Simulation summary

* rutile (titanium dioxide), Zn replacing Ti: r2SCAN (remark: this charge state isn't settled) local magnetic moment on the Zn atom in charge state +1, within its PAW sphere 0.04 μB